crystal & space group & method & remark & min. optical phonon freq. at Γ (imag. as negative) [1/cm] \\
\hline
Co3Pt2Ni4 & C2/m, no. 12 & EAM (force field) & - & 72.99 \\
Sc4CNO2 & I4/mmm & SevenNet-0 (machine-learned potential) & - & 166.4 \\
BaAs2P & C2/m & PET-OMat-S (machine-learned potential) & - & 50.20 \\
Fe3RhCo2 & P4/mmm, no. 123 & PET-OMat-S (machine-learned potential) & - & 118.0 \\
Y3CuAl3Si2 & P-62m, no. 189 & PET-OMAD-S (machine-learned potential) & - & 125.8 \\
AuAgCuIn & P3m1, no. 156 & SevenNet-0 (machine-learned potential) & - & 40.61 \\
MgAu2Bi & P4/mmm, no. 123 & DFT (PBEsol) & - & 24.36 \\
Zn2SnSiN4 & Pmn2_1, no. 31 & MACE-MPA-0 (machine-learned potential) & - & 112.4 \\
Ta2Ni3 & P4/nmm & DFT (PBEsol) & - & 60.72 \\
Y2Cu2GeSn & P3m1, no. 156 & DFT (PBEsol) & - & 101.4 \\
Ni5Ge & Cmme & MACE-MPA-0 (machine-learned potential) & - & 79.38 \\
Ga5N2PAs2 & R3m, no. 160 & PET-OMat-S (machine-learned potential) & - & 44.57 \\
MgNi6Ga8 & R-3, no. 148 & DFT (PBEsol) & - & 84.98 \\
BaMgAsH & P4/nmm & BEEF-vdW & - & 64.61 \\
Ti3Mo3Ge2Si & P-62m & DFT (PBEsol) & - & 128.6 \\
NiCuSn6 & R-3 & DFT (r2SCAN) & - & 39.15 \\
Ta2Nb5 & R-3m, no. 166 & MACE-MPA-0 (machine-learned potential) & - & 86.33 \\
Ca3PtAl3Sn2 & P-62m, no. 189 & DFT (PBEsol) & - & 79.65 \\
Cs2AuCdO & P21/m & SevenNet-0 (machine-learned potential) & doubtful: it relaxed to a cell whose proportions differ from the given one's by over 8% & 26.53 \\
Ba2SrMg & P4mm, no. 99 & MACE-MPA-0 (machine-learned potential) & - & 46.03 \\
V2Pd2C & R-3m, no. 166 & PET-MAD-S 1.6 (machine-learned potential) & - & 71.75 \\
Fe3As & Pm-3m, no. 221 & r²SCAN+rVV10 & doubtful & 183.0 \\
WCr5 & C2/m, no. 12 & DFT (PBEsol) & - & 159.1 \\
Pd2AsSe & P21/c & MACE-MPA-0 (machine-learned potential) & - & 52.95 \\
FePt2Ga & I4/mmm, no. 139 & MACE-MPA-0 (machine-learned potential) & - & 65.28 \\
PdPtGe & P6_3mc, no. 186 & DFT (PBEsol) & - & 79.36 \\
In2AlTe4 & I-42m & DFT (r2SCAN) & doubtful: it relaxed to a cell whose proportions differ from the given one's by over 8% & -46.71 \\
Li4BaBi2 & R-3m, no. 166 & PET-OMat-S (machine-learned potential) & - & 45.15 \\
V2WSi2 & P4/mbm, no. 127 & DFT (PBEsol) & - & 97.06 \\
Ti3Mo2Pt & P4/mmm, no. 123 & DFT (PBEsol) & - & 69.51 \\
W6Ag & R-3, no. 148 & PET-OMAD-S (machine-learned potential) & - & 31.94 \\
RuNi4 & I4/m, no. 87 & PET-OMat-S (machine-learned potential) & - & 189.7 \\